reaction Hf(CH3O)(MeCp)2(NH2)* → Hf(CH3O)(MeCp)2* + NH2* on Hf/N-terminated HfN(100) | harmonic transition-state theory on RPBE//rev-vdW-DF2 | log10 of the forward rate constant in s⁻¹ at 200 °C: 4.5 | log10 of the forward rate constant in s⁻¹ at 300 °C: 5.9 | log10 of the forward rate constant in s⁻¹ at 400 °C: 6.9 | common logarithm of the rate constant of the back reaction in s⁻¹ per site, at 300 °C and unit coverages: 10.9
amorphous In-Ga-Zn oxide (In:Ga:Zn = 2:1:3), 90 O atoms, defect-free, quenched sample 7 | DFT-r2SCAN (remark: such values missed their lab check; a learned potential made the glass) | avg. ¹⁷O QCC magnitude (C_Q, all sites): 3.20 MHz | mean absolute ¹⁷O C_Q of the 34 OM3 sites (M = metal): 4.52 MHz | mean absolute ¹⁷O C_Q of the 54 OM4 sites (M = metal): 2.46 MHz
clean InSb(110) surface, reaction In(CH3)3(g) → In(CH3)2* + CH3* (dissociative adsorption; In(CH3)2 goes to the Sb atom and CH3 to the In atom) at two bonded surface atoms (bare In and bare Sb), 1.80 nm² slab cell | r²SCAN+rVV10 | zero-point energy correction to the adsorption energy before reaction: 0.05 eV | zero-point vibrational contribution to the energy of reaction, with the separated reactants as the zero of energy and the product as the final state: 0.04 eV
HF2⁻/NH4⁺-driven aqueous cleavage of the Si-O bond in the SiO_xN_y model cluster Si(NH2)(OH)2-OSiH3, reactants plus 3 explicit H2O, preformed etchant complex conc. 1 M, associative mechanism | PBE0-D3(BJ)/SMD//B3LYP-D4 (remark: this method missed its lab check) | G(product complex) − G(separated reactants) at 25 °C: -20.8 kJ mol⁻¹
amorphous oxide of In and Ga in the atomic ratio 1:1, O atom (bonded to 3 Ga at 1.90 to 1.98 Å), undefected host, quenched structure no. 6 | DFT-r2SCAN (remark: such values missed their lab check; a learned potential made the glass) | ¹⁷O QCC (C_Q): 3.83 MHz | asymmetry ηQ of the quadrupole coupling tensor: 0.62
boundary diffusion of N in hcp Ti along the (10-11)[1-210] symmetric tilt boundary | DFT-PBEsol (remark: the same calculation in r2SCAN missed its lab check) | relative energy of substitutional N, referenced to the most stable N state there: 1.43 eV | relative energy of interstitial N, referenced to the most stable N state there: 0.00 eV
HfO2, recoiling O atom, monoclinic baddeleyite structure, axes a < b < c, β = 99°, bonded to 3 Hf, 192-atom cell at 0 K, kicked along [-0.48 0.21 1], 46° from pointing at a bonded neighbour, on a line that passes 1.1 Å from the O atom 2.5 Å ahead | r²SCAN molecular dynamics (remark: the pseudopotentials are a few % off in the closest collision) | maximum kinetic energy of any atom other than the PKA at a recoil energy of 81 eV: 18.0 eV | maximum kinetic energy of any atom other than the PKA at a recoil energy of 88.7 eV: 15.7 eV
melt-quenched amorphous InGaZnO4 (quench rate 3 K/ps), O atom (neighbours Zn at 1.99 Å (which has 4 O), In at 2.04 Å (4 O), In at 2.10 Å (5 O); 2.31 Å from the defect) at an O vacancy (charge +2; the missing O was bonded to 2 In, 1 Ga and 1 Zn; nearest metals In at 2.3 Å, Zn at 2.4 Å, In at 2.4 Å, Ga at 2.7 Å and Zn at 3.2 Å), broadening of 1 eV, energy axis shifted so the ZnO peak matches experiment | r²SCAN with half a core hole (remark: not checked against measurements; a learned potential made the glass) | cross section at the 1st of 4 maxima in the O K-edge NEXAFS spectrum: 0.97 Mb | cross section at the 2nd of 4 maxima in the O K-edge NEXAFS: 0.95 Mb | O K-edge XAS peak height (absolute cross section, 3rd of 4 peaks): 0.84 Mb | σ_peak (O K-edge, peak 4 of 4): 0.46 Mb
(0001)-oriented ruthenium with 1.3 × 10¹⁴ oxygen atoms/cm² added to its bare surface, recoil ejection of Ru from the surface, out-of-plane outward kick to Ru, recoil energy 9.393 eV, surface bonds 9 Ru-Ru and 1 Ru-O, 1.09 Å below the highest atom, 0.76 nm² cell, T 0 K, one MD run | r²SCAN molecular dynamics | net upward shift of the ruthenium atom 13.97 fs into the trajectory: 0.57 Å | net upward shift of the ruthenium atom 25.96 fs into the trajectory: 1.02 Å | net upward shift of the ruthenium atom 41.66 fs into the trajectory: 1.55 Å | net upward shift of the ruthenium atom 59.2 fs into the trajectory: 2.07 Å | net upward shift of the ruthenium atom 77.2 fs into the trajectory: 2.53 Å | net upward shift of the ruthenium atom 101.2 fs into the trajectory: 3.04 Å
gas-phase dissociative ionization e⁻ + AsH(NEt2)2 → AsH(NEt2)⁺ + NEt2 + 2 e⁻ | B2GP-PLYP-D3(BJ)//ωB97X-D3(BJ) (remark: not checked against measurements) | thermochemical threshold at 0 K: 8.71 eV
α-In2Se3-type monolayer of Al2Se2Te (Se-Al-Te-Al-Se from the bottom), coherent polarization reversal at fixed lattice | DFT-PBEsol (remark: not checked against measurements; the gap closes away from the polar form, so it's sensitive to the k-mesh) | uniform polarization reversal barrier: 28.71 meV per 5-atom cell
a-In–Ga–Zn–O with cation ratio In:Ga:Zn = 3:2:1, In atom (bonded to 6 O; 2.97 Å from the defect) at interstitial H (charge -1; as a hydroxyl; nearest metals Zn at 2.4 Å, Ga at 2.4 Å, Ga at 2.5 Å, Ga at 2.7 Å and In at 2.9 Å) | HSE06 on r²SCAN geometries (remark: such values missed their lab check, which had only other elements; a learned potential made the glass; metals trap two of the electrons, and in HSE06 such forms are almost never as stable as charge +1; includes a lasting rearrangement of the glass) | ¹¹⁵In NQCC (C_Q): 145 MHz
luzonite Ga0.75Al0.25As (space group P-43m, #215), substitutional vanadium impurity at the aluminum site, atomically ordered alloy, growth limit most favourable to defect formation, vanadium and aluminum chemical potentials of -0.57 and -0.49 eV, respectively, measured from the elements | r²SCAN with HSE06 band edges (remark: not checked against measurements) | formation energy at the VBM for charge state +2: 1.83 eV | formation energy at the VBM for charge state 0: 1.17 eV | formation energy at the VBM for charge state -1: 2.65 eV | ΔHf (EF = E_VBM + Eg/2): 1.17 eV
anatase-type TiO2–SnO2 superlattice with (001) stacking, period of 2 + 1 cation planes, relaxed to zero stress, I41/amd symmetry, axes a ≤ b referred to the ideal anatase cell | r²SCAN+rVV10 (remark: this method missed its lab check) | wavenumber of the soft transverse optical phonon polarised along a: 121 cm^-1 | soft-mode frequency along the b axis: 121 cm^-1 | frequency of the soft mode polarized along c: 399 cm^-1 | fractional soft-mode contribution to ε_ion along a: 0.49 | soft-mode share of the b-axis lattice permittivity: 0.49 | c-axis soft-mode contribution normalized to the c-axis ionic dielectric constant: 0.88
InGaZnO4 (R3m) doped with tin to 4.9×10²⁰ atoms/cm³ (4% of the zinc sites), crystalline, Ga and Zn in distinct layers, ordered neutral dopants, lattice constants fixed at pristine r2SCAN values, SOC neglected | LAK on r²SCAN geometries (remark: not checked against measurements) | EF − EC: 1.050 eV
bare Ta(110) surface, ordered monolayer of the carboxylic acid C12H24O3 (R-COOH → RCOO* + ½ H2, R = 11-hydroxyundecyl) | optB88-vdW on rev-vdW-DF2 geometries (remark: not checked against measurements; a small difference, which magnifies errors; at one density or more, a carboxylate has bent over, and binds through its carbon too) | grafting energy per additional molecule between grafting densities of 3.72 and 4.35 nm⁻² (negative = favourable): -3.4 eV | grafting energy per additional molecule between grafting densities of 4.35 and 5.21 nm⁻² (negative = favourable): -3.8 eV
hydroxylated wurtzite ZnO(0001) (5.6 bridging OH/nm²), surface Zn atom (bonded to 4 O, and to F of the adsorbate; 1.0 Å below the adsorbate-free surface's top heavy atom) beside reacted NF3 (split into NO (with O from the slab, on O) and 3 × F (on Zn)), surface coverage 0.92 nm⁻² | HSE06 ΔSCF on r²SCAN+rVV10 geometries (remark: its lab check passed, but had no case like this; the slab has an unscreened polarization field; the slab's own field lowers the top's lines by roughly 0.2 eV against the substrate's; its calibration, in a metal, may not carry over; other products may be lower) | Zn 2p3/2 core ionization energy (relative to the vacuum level of the surface with no adsorbate, calibrated using one experimental peak): 1024.11 eV
Hf–O rupture in Hf(OH)3–OTi(OH)3 by HF2⁻ in aqueous medium (cluster model, doped or mixed HfO2), extra explicit waters: 3, etchant: 1 M, path: new group binds to the metal first | LC-ωPBE-D3(BJ)/SMD//B3LYP-D4 (remark: this method missed its lab check; includes the metal's uptake of water; the metal may hold too few waters; forms with a further bridge, which can be much lower, were left out) | Gibbs free energy of the reactant complex relative to the separated reactants at 25 °C: -56.3 kJ mol⁻¹ | relative Gibbs energy of TS1 (Hf-F formation, 25 °C, separated reactants taken as zero): -12.3 kJ mol⁻¹ | Gibbs free energy of TS2 (Hf–F bond formation) relative to the separated reactants at 25 °C: -55.9 kJ mol⁻¹ | free energy at 25 °C of the third activated complex (2 hydrogen transfers) with the separated reactants taken as zero: -71.6 kJ mol⁻¹
α-cristobalite SiO2(101) with 4.9 single silanols per nm², band of the Hf-N stretch of N bonded to two C and Hf (mixed with the skeletal bend at N bonded to two C and Hf; the lower in wavenumber of 2 such; one mode per cell) at the reacting site before the step O-Hf(C5H5)(NMe2)2* → O-HfH(C5H5)(NMe2)* + MeN=CH2 (earlier: HfCp(NMe2)3 binds at O-H and loses NMe2 as HNMe2), 1.6 nm² cell | rev-vdW-DF2 | d_avg of the bonds involved in the stretching mode: 2.122 Å
bare Mo(110), band of the antisymmetric N-H stretch of NH2 bonded to two Mo (one mode per cell) at the reacting site before the step NH2* → NH* + H* (earlier: NH2 is adsorbed alone), 1.1 nm² cell | rev-vdW-DF2 (remark: not checked against measurements) | integrated IR absorption intensity per cell, polarised along the surface normal: 0.0 km/mol
amorphous oxide of In and Zn in the atomic ratio 1:2, In atom (bonded to 6 O; 2.78 Å from the defect) at interstitial H (charge -1; as a hydroxyl; nearest metals Zn at 2.5 Å, Zn at 2.7 Å, In at 2.8 Å, Zn at 2.8 Å and In at 3.1 Å) | LAK on r²SCAN geometries (remark: such values missed their lab check, which had only other elements; a learned potential made the glass; it may ionize in a larger cell; metals trap two of the electrons, and in HSE06 such forms are almost never as stable as charge +1; includes a lasting rearrangement of the glass) | ¹¹⁵In NQCC (C_Q): -70 MHz
SiMe3(NMe2) adsorbed on β-Si3N4(0001) with 6.0 Si-H and 6.0 NH per nm², coverage 0.67 per nm², intact | r²SCAN+rVV10 | net Bader charge of the adsorbate: 0.00 e | VL shift upon adsorption: -0.14 eV
C_Si–F complex near the interface between SiO2 and the polar faces of 4H-SiC, distance from interface 1 5.8 Å, within 4H-SiC, (0001) Si-face in contact with SiO2 | DFT-r2SCAN (remark: one site in one model; includes a wider rearrangement of the stack; not checked against measurements) | binding energy of F (positive for bound) referenced to the F interstitial 7.3 Å deep in 4H-SiC, EF at the valence-band maximum of 4H-SiC: 2.05 eV
c-boron nitride, interstitial gallium diffusion, path: the lowest for long-range travel, charge +1 | DFT-HSE06 (remark: a rival form or path lies close; not checked against measurements) | lowest principal component of the activation elastic dipole tensor, transition state minus the orientation average of the ground state (positive if the crystal expands): -29.4 eV | ΔP2 (ΔP1 ≤ ΔP2 ≤ ΔP3), principal values of the saddle-point elastic dipole minus the orientation-averaged ground-state dipole, positive = expansive: -4.9 eV | largest principal value of the saddle-point elastic dipole tensor relative to the orientationally averaged ground-state dipole tensor (positive for lattice expansion): 35.6 eV
transition state for diffusion of P into the Si-terminated C54-TiSi2(111) surface, axes a < b < c, 1.5 P atoms/nm², between its most stable site up to 2.15 Å deep and that 2.15 to 4.3 Å deep | rev-vdW-DF2 (remark: the clean surface is partly reconstructed; the saddle leads to a state with a displaced host atom) | h_P above the clean-surface top atomic plane: -3.31 Å | nearest-neighbor P–Ti distance: 2.53 Å | Bader charge on P: -1.82 e
a-In–Ga–Zn–O with cation ratio In:Ga:Zn = 2:1:1, O atom (of a hydroxyl; neighbours In at 2.10 Å (which has 5 O), In at 2.17 Å (5 O), In at 2.27 Å (6 O); H at 0.997 Å; 1.0 Å from the defect) at interstitial H (charge +1; as a hydroxyl; nearest metals In at 2.4 Å, In at 2.5 Å, Ga at 2.6 Å, In at 2.8 Å and In at 3.0 Å), broadening of 1 eV, energy axis shifted so the ZnO peak matches experiment | LAK with a full core hole on r²SCAN geometries (remark: such values missed their lab check; a learned potential made the glass) | O K-edge absorption onset at a cross section of 0.25 Mb: 533.77 eV | O K-edge absorption centroid position in the 528–548 eV window: 539.47 eV | oxygen K-edge absorption peak energy (1st of 2 peaks): 538.0 eV | O K-edge XAS peak position (peak 2 of 2): 539.5 eV
diffusion of the interstitial F in bulk θ-CuAl2 | RPBE (remark: the same calculation in r2SCAN missed its lab check) | barrier to migration: 0.27 eV
Si on Ti's site in a stack of amorphous HfO2 between TiN(001) electrodes, in the electrode's outer plane at interface 1, at a site bonded to 5 N + 1 O, 8.6×10¹³ per cm² | DFT-PBEsol (remark: one site in one model; not checked against measurements) | E_form at the electrode EF (vs. Si and hcp Ti): 3.50 eV
trinickel silicide (Ni3Si) (space group Pm-3m, #221), one S atom captured by the Si monovacancy | DFT-r2SCAN (remark: not checked against measurements; the small cell strains the interstitial, raising its energy) | log10 of the vacancy-to-host-atom ratio at which half of the sulfur is trapped at 100 °C: -74.9 | log10 of the vacancy-to-host-atom ratio at which half of the sulfur is trapped at 400 °C: -41.9 | log10 of the vacancy-to-host-atom ratio at which half of the sulfur is trapped at 800 °C: -26.7
SnO2 in non-crystalline form, one H2 molecule, at one cell's bottleneck, in a ring of 5 Sn and 5 O atoms, centred 1.66 Å from the nearest atom of the undisturbed glass, closest contact H to O 1.70 Å, at the transition state | r²SCAN+rVV10 (remark: a learned potential made the glass; for the intact gas, which may also react with the glass) | Bader charge q_mol of the molecule: -0.01 e | molecular bond distance d_mol: 0.749 Å | maximum atomic displacement of the glass: 0.39 Å | deformation energy of the glass: 0.43 eV
near-interface Si_C defect in Al2O3/4H-SiC(0001), Al2O3 on C-face 4H-SiC(000-1), interface 2, 5.8 Å deep in the 4H-SiC, site with 4 Si neighbours | DFT-HSE06 (remark: one site in one model; this method missed its lab check) | Fermi contact coupling of 29Si at the atom carrying the most spin, charge state +1: -3.3 MHz
SiH2I2 on clean GaAs(110), associative (non-dissociative) adsorption at 0.74 nm⁻² | HSE06-D3//r²SCAN+rVV10 (remark: the same calculation in r2SCAN+rVV10 missed its lab check; at best metastable, as a reacted form is lower in r2SCAN+rVV10) | adsorbate binding energy Eb (more negative = stronger binding): -1.21 eV